Yb2YSbO6 (P21/c) by r2SCAN meta-GGA → density of states at the Fermi level with spin-orbit coupling 0.80 per eV per atom
TiTa₄B₆ (Cmmm) by r2SCAN meta-GGA → density of states at the Fermi level with spin-orbit coupling 0.18 per eV per atom, E_coh (SOC) 7.47 eV/atom
Y₄MgTe₅ (I4/m) by r²SCAN+rVV10 → density of states at the Fermi level with spin-orbit coupling 0.49 per eV per atom
Cs₃PbBi₂ (Ibam) by r²SCAN+rVV10 → density of states at the Fermi level with spin-orbit coupling 0.48 per eV per atom
Y2ScPt2 (P4/mbm) by r2SCAN meta-GGA → density of states at the Fermi level with spin-orbit coupling 0.58 per eV per atom, E_coh (SOC) 5.60 eV/atom
TiPt₅Ga (P4/mmm) by r2SCAN meta-GGA → density of states at the Fermi level with spin-orbit coupling 0.37 per eV per atom
Sr₄AlSb₄ (P4₂/nmc) by r²SCAN+rVV10 → density of states at the Fermi level with spin-orbit coupling 0.47 per eV per atom
La₆Au₅Ga (Immm) by r2SCAN meta-GGA → density of states at the Fermi level with spin-orbit coupling 0.69 per eV per atom
HoRhSn (P6̄2m) by r2SCAN meta-GGA → density of states at the Fermi level with spin-orbit coupling 0.54 per eV per atom
Sr₁₄Al₈Bi₃ (R3̄) by r2SCAN meta-GGA → density of states at the Fermi level with spin-orbit coupling 0.30 per eV per atom
ZrTaGa (Fmmm) by r2SCAN meta-GGA → density of states at the Fermi level with spin-orbit coupling 0.42 per eV per atom
TaNb₅Sn₂ (P4̄m2) by r2SCAN meta-GGA → density of states at the Fermi level with spin-orbit coupling 1.16 per eV per atom
La₆AgAu (I4/mmm) by r2SCAN meta-GGA → density of states at the Fermi level with spin-orbit coupling 0.92 per eV per atom
Fe₂CoPdPt₄ (P4mm) by r2SCAN meta-GGA → density of states at the Fermi level with spin-orbit coupling 0.74 per eV per atom
Pt₉In₂Sb (P4/mmm) by r2SCAN meta-GGA → density of states at the Fermi level with spin-orbit coupling 0.47 per eV per atom
Nb2RhIr3 (Cmmm) by r2SCAN meta-GGA → density of states at the Fermi level with spin-orbit coupling 0.49 per eV per atom, E_coh (SOC) 6.81 eV/atom
YPuI₄ (P2/m) by r²SCAN+rVV10 → density of states at the Fermi level with spin-orbit coupling 0.69 per eV per atom
CaBi₂NpO₈ (Cmmm) by r2SCAN meta-GGA → density of states at the Fermi level with spin-orbit coupling 0.14 per eV per atom
Au₆ZnIn (Fmmm) by r2SCAN meta-GGA → density of states at the Fermi level with spin-orbit coupling 0.34 per eV per atom
Hf6GaAs2 (P-62m) by r2SCAN meta-GGA → density of states at the Fermi level with spin-orbit coupling 0.24 per eV per atom
NiPdNbTe₃ (P2₁/m) by r²SCAN+rVV10 → density of states at the Fermi level with spin-orbit coupling 0.47 per eV per atom
Y₂Rh₃Ir (R3̄m) by r2SCAN meta-GGA → density of states at the Fermi level with spin-orbit coupling 0.50 per eV per atom, E_coh (SOC) 5.86 eV/atom
Sr6Ag5Au (Cmmm) by r2SCAN meta-GGA → density of states at the Fermi level with spin-orbit coupling 0.79 per eV per atom
Sc₄GaSbO (Cmcm) by r2SCAN meta-GGA → density of states at the Fermi level with spin-orbit coupling 0.56 per eV per atom